Simulation summary

Calculations on the reaction B-O + H2 → B-H + H-O of one molecule with one B-O bond in borosilicate glass with four B to 15 Si (modelled as Si30B8O72) (at one 1.38 Å bond picked for a low product, with the attacked B bonded to 3 O, and the leaving O to 2 B at an angle of 130° to the bond, with the molecule beside it, before it reacts) with r²SCAN+rVV10 (remark: the glass is a bond-switching model) yield a distance from the attacked B to the leaving O of 1.38 Å, a distance from the attacked B to the molecule's attacking H of 3.69 Å, a distance from the molecule's attacking H to the transferred H of 0.75 Å and a distance from the leaving O to the transferred H of 2.83 Å.